Simulation summary

| Formula | Space group | Theory | Energy of formation [eV/atom] |
|---|---|---|---|
| Ca2PbO4 (dicalcium lead tetraoxide) | Pbam | DFT (PBE) | -2.1 |